Simulation summary

RhScTe in F-43m was studied in HSE06, where its wavenumber of the lowest-lying optical phonon at the Brillouin zone centre (negative if imaginary) equals 174.5 cm-1.

Al2In2PAs3 in P-4m2 (biaxially strained by +2% in the (110) plane) was studied in PBEsol, where its wavenumber of the lowest-lying optical phonon at the Brillouin zone centre (negative if imaginary) equals 54.99 cm-1.

Within PBEsol, Mo2Ti2C3 in C2/m is found to have a wavenumber of the lowest-lying optical phonon at the Brillouin zone centre (negative if imaginary) of 191.2 cm-1.

Within PET-MAD-S 1.6 (machine-learned potential), InCdTlCl6 in P312 (cell parameters taken from TlHgInCl6) is found to have a wavenumber of the lowest-lying optical phonon at the Brillouin zone centre (negative if imaginary) of 32.12 cm-1.

SnLa2MgO6 in R-3 (ε_[0001] = +0.8%, uniaxial) was studied in HISS, where its wavenumber of the lowest-lying optical phonon at the Brillouin zone centre (negative if imaginary) equals -49.08 cm-1.

NiLaCa2Sr in P4/mmm was studied in PBEsol, where its wavenumber of the lowest-lying optical phonon at the Brillouin zone centre (negative if imaginary) equals 58.30 cm-1.

Within PET-OMAD-S+D3(BJ) (machine-learned potential), HfY2MgO6 in R-3 is found to have a wavenumber of the lowest-lying optical phonon at the Brillouin zone centre (negative if imaginary) of 121.7 cm-1, a Tr(κL)/3 at room temperature of 2.939 W/m-K, a κL perpendicular to c at room temperature of 3.541 W/m-K, a κph ∥ c at room temperature of 1.736 W/m-K and an isotropic average of the lattice thermal conductivity tensor at room temperature in the absence of isotopic disorder of 2.944 W/m-K.

Within HSE06, CuNi7 in Fm-3m is found to have a wavenumber of the lowest-lying optical phonon at the Brillouin zone centre (negative if imaginary) of 139.0 cm-1.